DFT results

compound  symmetry  method  remark  result  experiment
orthorhombic Ti2W2CN  Imm2  hybrid DFT (HSE06)  -  heat of formation -0.56 eV per atom  -
zinc-blende ZnS  F-43m  ωB97X  -  theoretical minimum direct band gap 8.033 eV  band gap 3.8 eV (cubic, single crystal)
monoclinic Cs2RbTlPd2S4  Cm  DFT-PBEsol  doubtful  average high-frequency dielectric constant 7.443; n∞ (orientational average) 2.728  -
cubic ordered CdTe0.25S0.75  P-43m  SCAN+rVV10  -  average volume per atom 27.2 Å³/atom  -